Simulation summary

Calculations on PuSF [P4/nmm, #129] with r²SCAN yield a magnitude of the Pu spin magnetic moment with spin-orbit coupling of 4.42 Bohr magnetons and a total spin moment M_spin with spin–orbit coupling (SOC) of 4.87 μB per formula unit.
With HSE06, we obtain for Na2Li2SrBi2 [R-3m] a computed E_g (direct) of 0.87 eV, a computed E_g (with SOC) of 0.27 eV and a computed min. direct gap (incl. SOC) of 0.27 eV.
With HSE06, we obtain for K3AuO2 [P42/mnm] a computed band gap E_g of 3.56 eV.
Calculations on Ac2HgOsO8 (actinium mercury osmium oxide) [C2/m, #12] with r²SCAN yield a ΔE(VB1–VB2) of 0.06 eV.